{"formula": "(201) B2 Ta3 surface", "sg": "P4/mbm", "xc": "DFT-r2SCAN", "remark": "on (201), next to Ta", "kinetic barrier to dissociation of surface-bound CH4 with the r2SCAN meta-GGA [eV]": 0.62, "energy barrier for dissociating gaseous CH4 on the surface (r²SCAN) [eV]": 0.445, "r2SCAN final-state (FS) energy of CH4 split into neighbouring adsorbates [eV]": -1.74, "transition-state (TS) energy for CH4 splitting at the r2SCAN level [eV]": 0.45}
{"formula": "(11-20) Chevrel-phase SmMo6S8 surface", "xc": "DFT-r2SCAN", "remark": "on (11−20), C next to Mo, H to Mo and S", "kinetic barrier to dissociation of surface-bound CH4 with the r2SCAN meta-GGA [eV]": 1.41, "energy barrier for dissociating gaseous CH4 on the surface (r²SCAN) [eV]": 1.167, "transition-state (TS) energy for CH4 splitting at the r2SCAN level [eV]": 1.17}
{"formula": "(20-1) Ga2 O6 Ti7 surface", "sg": "C2/m", "xc": "DFT-r2SCAN", "remark": "on the O side of (20−1), next to Ti", "kinetic barrier to dissociation of surface-bound CH4 with the r2SCAN meta-GGA [eV]": 0.58, "energy barrier for dissociating gaseous CH4 on the surface (r²SCAN) [eV]": 0.442, "transition-state (TS) energy for CH4 splitting at the r2SCAN level [eV]": 0.44}
{"formula": "LiLaSb", "sg": "P63/mmc", "case": "(10-11) surface", "xc": "DFT-r2SCAN", "remark": "on (10−11), next to La", "kinetic barrier to dissociation of surface-bound CH4 with the r2SCAN meta-GGA [eV]": 0.67, "energy barrier for dissociating gaseous CH4 on the surface (r²SCAN) [eV]": 0.534, "transition-state (TS) energy for CH4 splitting at the r2SCAN level [eV]": 0.53}
{"formula": "(010) Cd1 Cu2 Ge1 Te4 surface", "sg": "Pmn2_1", "xc": "DFT-r2SCAN", "remark": "on (010), next to Cu", "kinetic barrier to dissociation of surface-bound CH4 with the r2SCAN meta-GGA [eV]": 2.34, "energy barrier for dissociating gaseous CH4 on the surface (r²SCAN) [eV]": 2.27, "transition-state (TS) energy for CH4 splitting at the r2SCAN level [eV]": 2.27}
{"formula": "(101) Al3 Hf2 surface", "sg": "Fdd2", "xc": "DFT-r2SCAN", "remark": "on the HfAl side of (101), next to Hf", "kinetic barrier to dissociation of surface-bound CH4 with the r2SCAN meta-GGA [eV]": 0.52, "energy barrier for dissociating gaseous CH4 on the surface (r²SCAN) [eV]": 0.23, "r2SCAN final-state (FS) energy of CH4 split into neighbouring adsorbates [eV]": -1.61, "transition-state (TS) energy for CH4 splitting at the r2SCAN level [eV]": 0.23}
{"formula": "(010) Cu2 Dy3 Ga3 surface", "sg": "Cmcm", "xc": "DFT-r2SCAN", "remark": "on (010), C next to Dy, H to Cu and Dy", "kinetic barrier to dissociation of surface-bound CH4 with the r2SCAN meta-GGA [eV]": 0.97, "energy barrier for dissociating gaseous CH4 on the surface (r²SCAN) [eV]": 0.758, "r2SCAN final-state (FS) energy of CH4 split into neighbouring adsorbates [eV]": 0.23, "transition-state (TS) energy for CH4 splitting at the r2SCAN level [eV]": 0.76}
{"formula": "(011) Ni4 Sc5 Si6 surface", "sg": "Immm", "xc": "DFT-r2SCAN", "remark": "on the ScSi side of (011), C next to Sc, H to Sc and Si", "kinetic barrier to dissociation of surface-bound CH4 with the r2SCAN meta-GGA [eV]": 1.04, "energy barrier for dissociating gaseous CH4 on the surface (r²SCAN) [eV]": 0.845, "r2SCAN final-state (FS) energy of CH4 split into neighbouring adsorbates [eV]": -0.11, "transition-state (TS) energy for CH4 splitting at the r2SCAN level [eV]": 0.85}
{"formula": "(001) Ga1 Li1 Zn2 surface", "sg": "Pmmn", "xc": "DFT-r2SCAN", "remark": "on (001), C next to Li, H to Li and Zn", "kinetic barrier to dissociation of surface-bound CH4 with the r2SCAN meta-GGA [eV]": 2.26, "energy barrier for dissociating gaseous CH4 on the surface (r²SCAN) [eV]": 2.156, "transition-state (TS) energy for CH4 splitting at the r2SCAN level [eV]": 2.16}
{"formula": "ZrAl8C7", "sg": "R-3m", "case": "(0001) surface", "xc": "DFT-r2SCAN", "remark": "on the second side of (0001), C next to Al, H to Al and C", "kinetic barrier to dissociation of surface-bound CH4 with the r2SCAN meta-GGA [eV]": 1.35, "energy barrier for dissociating gaseous CH4 on the surface (r²SCAN) [eV]": 1.288, "transition-state (TS) energy for CH4 splitting at the r2SCAN level [eV]": 1.29}
{"formula": "(001) Ca2 Ga1 Zn3 surface", "sg": "Cm", "xc": "DFT-r2SCAN", "remark": "on the first side of (001), C next to Ca, H to Ca and Zn", "kinetic barrier to dissociation of surface-bound CH4 with the r2SCAN meta-GGA [eV]": 1.36, "energy barrier for dissociating gaseous CH4 on the surface (r²SCAN) [eV]": 1.196, "r2SCAN final-state (FS) energy of CH4 split into neighbouring adsorbates [eV]": 0.77, "transition-state (TS) energy for CH4 splitting at the r2SCAN level [eV]": 1.20}
{"formula": "(001) As1 Cu1 Ga2 S2 surface", "sg": "I-4m2", "xc": "DFT-r2SCAN", "remark": "on (001), C next to Cu, H to Cu and S", "kinetic barrier to dissociation of surface-bound CH4 with the r2SCAN meta-GGA [eV]": 2.15, "energy barrier for dissociating gaseous CH4 on the surface (r²SCAN) [eV]": 2.085, "transition-state (TS) energy for CH4 splitting at the r2SCAN level [eV]": 2.08}
{"formula": "(111) Al3 Ga2 O8 surface", "sg": "C2/m", "xc": "DFT-r2SCAN", "remark": "on (111), nearest to O", "kinetic barrier to dissociation of surface-bound CH4 with the r2SCAN meta-GGA [eV]": 0.28, "energy barrier for dissociating gaseous CH4 on the surface (r²SCAN) [eV]": 0.175, "transition-state (TS) energy for CH4 splitting at the r2SCAN level [eV]": 0.18}
{"formula": "(011) Ca1 Zn2 surface", "sg": "Imma", "xc": "DFT-r2SCAN", "remark": "on (011), C next to Ca, H to Ca and Zn", "kinetic barrier to dissociation of surface-bound CH4 with the r2SCAN meta-GGA [eV]": 1.48, "energy barrier for dissociating gaseous CH4 on the surface (r²SCAN) [eV]": 1.321, "r2SCAN final-state (FS) energy of CH4 split into neighbouring adsorbates [eV]": 0.80, "transition-state (TS) energy for CH4 splitting at the r2SCAN level [eV]": 1.32}
{"formula": "(201) Mg1 Sc2 Si2 surface", "sg": "P4/mbm", "xc": "DFT-r2SCAN", "remark": "on (201), C next to Sc, H to Sc and Si", "kinetic barrier to dissociation of surface-bound CH4 with the r2SCAN meta-GGA [eV]": 0.94, "energy barrier for dissociating gaseous CH4 on the surface (r²SCAN) [eV]": 0.754, "transition-state (TS) energy for CH4 splitting at the r2SCAN level [eV]": 0.75}
{"formula": "(11-21) Mn1 Sc1 Si1 surface", "sg": "P-62m", "xc": "DFT-r2SCAN", "remark": "on the MnSi side of (11−21), next to Mn and Sc", "kinetic barrier to dissociation of surface-bound CH4 with the r2SCAN meta-GGA [eV]": 0.95, "energy barrier for dissociating gaseous CH4 on the surface (r²SCAN) [eV]": 0.696, "r2SCAN final-state (FS) energy of CH4 split into neighbouring adsorbates [eV]": -1.53, "transition-state (TS) energy for CH4 splitting at the r2SCAN level [eV]": 0.70}